N on O's site near the interface of amorphous Al2O3 on amorphous In3GaZn2O8, 2.4 Å into the amorphous In3GaZn2O8 from interface 1, at a site bonded to 2 Ga + 1 Zn | HISS (remark: one site in one model; includes a wider rearrangement of the stack; not converged with the cell's size; the same calculation in HSE06 missed its lab check) | effective correlation energy U for defect charge q = +3 -0.68 eV | effective correlation energy U for defect charge q = +2 0.73 eV | effective correlation energy U for defect charge q = +1 -0.95 eV | effective correlation energy U for defect charge q = 0 1.22 eV
near-interface O vacancy with incorporated H in the HfO$_{2}$/Si(001) stack, 1.1 Å deep in a-HfO$_{2}$ from interface 1 (top (001) surface of Si) | DFT-r2SCAN (remark: one site in one model; one charge is only metastable; includes a wider rearrangement of the stack; its depth differs with its charge; the same calculation in HSE06 missed its lab check) | ε(+1/-1) − E$_{VBM}$, Si 0.79 eV
Al$_{3}$Ti [I4/mmm], random distribution of Ti on the Al sublattice, D022 (TiAl3-type), site fraction 3.1 per 100, equivalent to 4% of Al sites, ferromagnetic initial spin configuration | DFT-PBEsol (remark: relaxed without spin) | shortest Ti–Ti distance 2.70 Å | minimum interatomic distance r$_{min}$ for Ti-Al pairs 2.66 Å | shortest Al–Al distance 2.68 Å
amorphous InGaZnO$_{4}$ with a surface OH density of 6.9 nm⁻², band of the Ga-F stretch of F bonded to Ga and W (mixed with the W-O stretch of OH bonded to Ga and W; one mode per cell) at the reacting site before the step O-WF5* + H2O → O-WF4(OH)* + HF (earlier: WF6 binds at O-H and loses F as HF), simulation cell of 1.2 nm² | rev-vdW-DF2 (remark: such values missed their lab check in r2SCAN+rVV10; one small patch, and a learned potential made the glass) | harmonic frequency ω 442 cm^-1
β-Si$_{3}$N$_{4}$, vanadium replacing silicon, charge -2, spin 3/2, about Cs symmetry, nucleus: N with 2 Si at 1.63 to 1.65 Å and 1 V at 1.98 Å, 1.98 Å from the atom with the most spin, mean of 2 alike | DFT-HSE06 | p-orbital spin population in the atom's PAW sphere -0.005 electrons
gas-phase ligand exchange Ir(Me-amd)(CO)2 + SiH3N(CH3)2 → Ir(N(CH3)2)(CO)2 + SiH3N(C(CH3)(NCH3))(CH3), Me-amd: N,N'-dimethylacetamidinate | transition-state theory with Eckart tunneling on PBE0-D3(BJ)//ωB97X-D3(BJ) (remark: not checked against measurements; a far lower saddle may exist) | log₁₀[k$_{∞}$(100 °C)/(cm³ molec⁻¹ s⁻¹)] -27.8 | log₁₀[k$_{∞}$(200 °C)/(cm³ molec⁻¹ s⁻¹)] -25.5 | log₁₀[k$_{∞}$(300 °C)/(cm³ molec⁻¹ s⁻¹)] -24.0 | log₁₀[k$_{∞}$(400 °C)/(cm³ molec⁻¹ s⁻¹)] -22.9
one H substituting for O in amorphous Al-Sn-Zn oxide (Al:Sn:Zn = 1:2:4), averaged across sites | HISS + transition-state theory with r2SCAN prefactors (remark: a learned potential made the glass; not checked against measurements) | log10 hopping rate [s⁻¹], easiest (lowest-E$_{a}$) H hop among metals, charge +1, 100 °C -8.8 | log10 hopping rate [s⁻¹], easiest (lowest-E$_{a}$) H hop among metals, charge +1, 250 °C -2.6 | log10 hopping rate [s⁻¹], easiest (lowest-E$_{a}$) H hop among metals, charge +1, 400 °C 0.9
thermal ALD of Ni2Al3 on Al-terminated Ni2Al3(10-11) from Ni(iPr-amd)2, then Al(CH3)2Cl, then H2, doses: 10 Pa for 2 s then 100 Pa for 10 s then 100 Pa for 10 s, with 5 s purges, iPr-amd: N,N'-diisopropylacetamidinate | a mean-field microkinetic model on RPBE//rev-vdW-DF2 (worse than guessing on published processes) (remark: this model missed its lab check; the precursor already loosens a ligand as it lands; the model has no sink for the precursor's carbon, so any that stays limits growth; saturation is unsure, as dense layers rebuild the surface; no growth of Ni2Al3, with solid AlN favoured; that may be false, as this functional puts deposition too far uphill) | net growth per cycle of aluminum at a deposition temperature of 100 °C 0.00 atoms/nm² | net growth per cycle of nickel at a deposition temperature of 100 °C 0.00 atoms/nm²
bare Cu2O(111), C atom (bonded to H and 2 C; one of 5 alike) of intact adsorbed aniline, coverage 0.81 per nm² | HSE06 ΔSCF on r2SCAN+rVV10 geometries (remark: its lab check passed, but had no case like this; another termination may be more stable; the surface is metastable, as it has a lower form; includes a rearrangement of the slab; less sure, as electrons probably drifted into a level that the hole pulls down) | binding energy E$_{b}$ of the carbon 1s level with respect to the vacuum level of the surface without adsorbates (calibrated to one measured line) 290.04 eV
HfSiO4 [I41/amd], Ni on Hf's site, net spin 3 μB at charge -1 and 2 μB at charge -2 | HISS (remark: such values missed their lab check) | photon energy of vertical emission on electron capture at charge -1, if radiative 5.40 eV | vertical optical transition energy for electron ionization at q = -2 7.28 eV | photon energy of vertical emission on hole capture at charge -2, if radiative 0.93 eV | vertical optical ionization energy, hole to the valence band, initial charge state -1 2.81 eV
amorphous In-Ga-Zn-O (In:Ga:Zn = 1:2:1), O atom (bonded to 1 In, 1 Ga and 1 Zn; 3.20 Å from the defect) at interstitial H (charge -1; as a hydroxyl; nearest metals Zn at 2.2 Å, Ga at 2.2 Å, In at 2.7 Å, Zn at 2.8 Å and Ga at 3.1 Å) | HSE06 on r2SCAN geometries (remark: such values missed their lab check; a learned potential made the glass; metals trap two of the electrons, and in HSE06 such forms are almost never as stable as charge +1) | ¹⁷O quadrupolar coupling constant C_Q 5.01 MHz
reaction TiCpCl3* → TiCpCl2* + Cl* on Si-terminated C54-TiSi2(111) precovered with 7.3 CH3 per nm², A = 1.36 nm² | harmonic transition-state theory on r2SCAN+rVV10//rev-vdW-DF2 (remark: the same calculation in rev-vdW-DF2 missed its lab check on clean surfaces' barriers; the barrier may be too high, as the path starts above the reactants' lowest state; the surface itself rearranges; counts from the reactant's rearranged layer; the top may be too high, as its layer is in a higher form than the reactant's; may include a further rebuilding of the surface; may be too fast, as any rise to the separated fragments isn't counted) | common logarithm of the reaction probability per surface collision from the gas phase at 300 °C, layer blocking not included -8.7
cubic ZnS, Ca$_{\mathrm{Zn}}$ center | DD-RSH-CAM (remark: a charge may not be stable) | (0/2+) level relative to the valence band maximum 0.14 eV | (0/2+) level's depth below the conduction band minimum 3.95 eV
amorphous In$_{2}$O$_{3}$, In atom (bonded to 4 O; 2.02 Å from the defect) at an O vacancy (charge 0; the missing O was bonded to 3 In; nearest metals In at 1.9 Å, In at 2.0 Å, In at 2.3 Å, In at 2.5 Å and In at 3.4 Å) | DFT-r2SCAN (remark: not checked against measurements; a learned potential made the glass; it may ionize in a larger cell; includes a lasting rearrangement of the glass; with the core hole its sign may differ) | initial-state In 1s core-level shift (CLS) from the mean In binding energy in the defect-free film 0.55 eV | defect-induced initial-state shift in the In 1s binding energy of the same atom 0.49 eV
the reaction MoCl4* → MoCl3* + Cl* on Si-terminated tetragonal MoSi2(112) precovered with 5.6 I per nm², 1.24 nm² cell | harmonic transition-state theory on RPBE//rev-vdW-DF2 (remark: the barrier may be too high, as the path starts above the reactants' lowest state; the saddle has no imaginary mode on a rigid slab; the surface itself rearranges; the layer rearranges into a higher form than its reference, and a lower one may exist; the search may have missed a lower arrangement of the layer; may be too fast, as any rise to the separated fragments isn't counted) | common logarithm of the reaction probability per surface collision from the gas phase at 300 °C, layer blocking not included -35.0
gas-phase dissociation MoO2(NH2)(iPr-amd) → MoO(NH2)(iPr-amd) + O, iPr-amd: N,N'-diisopropylacetamidinato | PBE0-D3(BJ)//ωB97X-D3(BJ) (remark: not checked against measurements) | energy required to break the bond at T = 0 K 5.66 eV